Ta<sub>2</sub>NbN<sub>3</sub> in P6<sub>3</sub>/mmc, #194 by DFT-PBEsol => DOS near E<sub>F</sub> (about ±0.4 eV) 0.268 states/eV per atom, arithmetic mean of the Voigt and Reuss shear moduli 213.4 GPa, Hill-averaged Young's modulus 530.8 GPa, C11 541.4 GPa, C12 276.0 GPa, C13 163.7 GPa
MgHg<sub>2</sub>Cd<sub>2</sub>S<sub>5</sub> in Imm2, #44 by DFT-PBEsol => enthalpy of formation -0.62 eV/atom
Cs<sub>2</sub>BaSrF<sub>6</sub> in Fm-3m, #225 by DFT (r2SCAN) => average high-frequency dielectric constant 2.147, long-wavelength refractive index n<sub>∞</sub> averaged over polarisation directions 1.465, optical birefringence (extraordinary minus ordinary) 0.000
Ga<sub>5</sub>Al<sub>3</sub>P<sub>8</sub> in R3m, #160 by vdW-DF => theoretical direct gap E<sub>g</sub>,dir 1.906 eV